Calculated properties

Within DFT-PBEsol, AgNi2AlTe4 (I-42m) is found to have a C33 of 72.89 GPa, a C44 of 13.84 GPa, a Poisson's ratio from the Hill-averaged bulk and shear moduli of 0.417, a speed of sound (longitudinal, polycrystalline) of 3.605 km s⁻¹, a transverse sound velocity v_t of the polycrystalline aggregate of 1.359 km s⁻¹ and a Θ_D (elastic) of 155.5 K.

MgPb4SeTe4 (I4/mmm, tetragonal) was studied in DFT-PBEsol, where its C33 equals 120.6 GPa, its C44 equals 13.95 GPa, its optical transition energy (median) equals 2.095 eV, its Poisson's ratio from the Hill-averaged bulk and shear moduli equals 0.255, its speed of sound (longitudinal, polycrystalline) equals 3.211 km s⁻¹ and its transverse sound velocity v_t of the polycrystalline aggregate equals 1.840 km s⁻¹.

Within optB88-vdW, tetradymite-type Bi2SeTe2 (R-3m) is found to have a C33 of 33.42 GPa, a C44 of 17.77 GPa and a Poisson's ratio from the Hill-averaged bulk and shear moduli of 0.252.

the Ti-Ta-Al compound TiTaAl (P63/mmc, hexagonal) was studied in DFT-r2SCAN, where its C33 equals 328.1 GPa, its C44 equals 77.80 GPa, its Poisson's ratio from the Hill-averaged bulk and shear moduli equals 0.249, its speed of sound (longitudinal, polycrystalline) equals 5.738 km s⁻¹, its transverse sound velocity v_t of the polycrystalline aggregate equals 3.315 km s⁻¹ and its Θ_D (elastic) equals 429.7 K.

Within r²SCAN+rVV10, Pt2NbSe5Te (P3m1, trigonal) is found to have a C33 of 27.76 GPa, a C44 of 15.96 GPa and a Poisson's ratio from the Hill-averaged bulk and shear moduli of 0.244.

Ti6Ge2Pt (P-62m, hexagonal) was studied in DFT-PBEsol, where its C33 equals 171.7 GPa, its C44 equals 90.83 GPa, its Poisson's ratio from the Hill-averaged bulk and shear moduli equals 0.301, its speed of sound (longitudinal, polycrystalline) equals 5.749 km s⁻¹, its transverse sound velocity v_t of the polycrystalline aggregate equals 3.070 km s⁻¹ and its Θ_D (elastic) equals 404.9 K.

Within rev-vdW-DF2, Ac2SiCl2 (P-3m1, trigonal) is found to have a C33 of 53.66 GPa, a C44 of 34.28 GPa and a Poisson's ratio from the Hill-averaged bulk and shear moduli of 0.285.

InHBr2 (I4/mcm, tetragonal) was studied in DFT-HSE06, where its C33 equals 13.75 GPa, its C44 equals 4.45 GPa, its Poisson's ratio from the Hill-averaged bulk and shear moduli equals 0.321, its speed of sound (longitudinal, polycrystalline) equals 2.301 km s⁻¹, its transverse sound velocity v_t of the polycrystalline aggregate equals 1.181 km s⁻¹ and its Θ_D (elastic) equals 128.7 K.

Within DFT-r2SCAN, Sr3Nb2TiO9 (P-3m1) is found to have a C33 of 298.9 GPa, a C44 of 115.7 GPa, a Poisson's ratio from the Hill-averaged bulk and shear moduli of 0.271, a speed of sound (longitudinal, polycrystalline) of 7.600 km s⁻¹, a transverse sound velocity v_t of the polycrystalline aggregate of 4.258 km s⁻¹ and a Θ_D (elastic) of 603.9 K.

Within r²SCAN+D3(BJ), 2H-NbS2 (initial structure trigonal prismatic 2H) is found to have a C33 of 51.95 GPa, a C44 of 6.92 GPa, a relative energy E_rel (reference: P63/mmc structure) of -2.36 meV atom⁻¹ and a Poisson's ratio from the Hill-averaged bulk and shear moduli of 0.298.

Within DFT-HSE06, the calcium tantalum oxide CaTa2O6 (P4/mmm, tetragonal) (at the lattice parameters of SrTa2O6) is found to have a C33 of 428.6 GPa, a C44 of 65.74 GPa, a Poisson's ratio from the Hill-averaged bulk and shear moduli of 0.286, a speed of sound (longitudinal, polycrystalline) of 7.133 km s⁻¹, a transverse sound velocity v_t of the polycrystalline aggregate of 3.905 km s⁻¹ and a Θ_D (elastic) of 542.4 K.

LiAgSO4 (I-4) was studied in vdW-DF, where its C33 equals 49.23 GPa, its C44 equals 10.46 GPa, its Poisson's ratio from the Hill-averaged bulk and shear moduli equals 0.394, its speed of sound (longitudinal, polycrystalline) equals 4.061 km s⁻¹, its transverse sound velocity v_t of the polycrystalline aggregate equals 1.696 km s⁻¹ and its Θ_D (elastic) equals 230.5 K.

the lutetium scandium indium nitride Lu2ScInN (P4/mmm, tetragonal) was studied in DFT-r2SCAN, where its C33 equals 203.8 GPa, its C44 equals 83.65 GPa, its Poisson's ratio from the Hill-averaged bulk and shear moduli equals 0.193, its speed of sound (longitudinal, polycrystalline) equals 4.891 km s⁻¹, its transverse sound velocity v_t of the polycrystalline aggregate equals 3.018 km s⁻¹ and its Θ_D (elastic) equals 368.1 K.

HfCoSi (R-3m) was studied in DFT-r2SCAN, where its C33 equals 220.8 GPa, its C44 equals 99.41 GPa, its Poisson's ratio from the Hill-averaged bulk and shear moduli equals 0.322, its speed of sound (longitudinal, polycrystalline) equals 5.135 km s⁻¹, its transverse sound velocity v_t of the polycrystalline aggregate equals 2.631 km s⁻¹ and its Θ_D (elastic) equals 347.9 K.

Within DFT-HSE06, Tl3ClBr2 (P-3m1, trigonal) is found to have a C33 of 22.06 GPa, a C44 of 10.52 GPa, a Poisson's ratio from the Hill-averaged bulk and shear moduli of 0.330, a speed of sound (longitudinal, polycrystalline) of 2.075 km s⁻¹, a transverse sound velocity v_t of the polycrystalline aggregate of 1.046 km s⁻¹ and a Θ_D (elastic) of 104.6 K.

Within DFT-PBEsol, Fe6IrAl (R-3m) is found to have a C33 of 397.6 GPa, a C44 of 70.94 GPa, a maximum local spin moment of 2.454 μB, a Poisson's ratio from the Hill-averaged bulk and shear moduli of 0.319, a speed of sound (longitudinal, polycrystalline) of 5.658 km s⁻¹ and a transverse sound velocity v_t of the polycrystalline aggregate of 2.916 km s⁻¹.